Calculations on the gas-phase reaction HfEt4 → HfEt3 + Et with r2SCAN-D4//PBE0-D3(BJ) (remark: not checked against measurements) yield a bond dissociation enthalpy at 298 K of 289.6 kJ/mol.

With r2SCAN-D4//PBE0-D3(BJ), we obtain for the gas-phase reaction AlF3(PMe3) → AlF3 + PMe3 (remark: this method missed its lab check) a bond dissociation enthalpy at 298 K of 154.0 kJ/mol.

Calculations on the gas-phase reaction Fe(cod)(CO)3 → Fe(cod)(CO)2 + CO (cod: 1,5-cyclooctadiene) with ωB97M(2)//PBE0-D3(BJ) (remark: this method missed its lab check; far from the other functionals) yield a bond dissociation enthalpy at 298 K of 276.3 kJ/mol.

Calculations on the gas-phase reaction ZnMeBr → ZnBr + Me with ωB97M(2)//PBE0-D3(BJ) (remark: the same calculation in ωB97M-V missed its lab check) yield a bond dissociation enthalpy at 298 K of 315.4 kJ/mol.

Calculations on the gas-phase reaction In(NMe2)2(OiPr) → In(NMe2)(OiPr) + NMe2 with r2SCAN-D4//PBE0-D3(BJ) (remark: not checked against measurements) yield a bond dissociation enthalpy at 298 K of 178.8 kJ/mol.

With PBE0-D3(BJ), we obtain for the gas-phase reaction CuBr → Cu + Br a bond dissociation enthalpy at 298 K of 313.6 kJ/mol and a reaction entropy ΔS$_r$ (298 K, 1 bar) of 93 J/(mol K).

With PBE0-D3(BJ), we obtain for the gas-phase reaction RhCp(CO)(N2) → RhCp(N2) + CO (remark: not checked against measurements) a bond dissociation enthalpy at 298 K of 222.5 kJ/mol and a reaction entropy ΔS$_r$ (298 K, 1 bar) of 171 J/(mol K).

With ωB97M(2)//PBE0-D3(BJ), we obtain for the gas-phase reaction Pt(PMe3)4 → Pt(PMe3)3 + PMe3 (remark: not checked against measurements) a bond dissociation enthalpy at 298 K of 113.9 kJ/mol.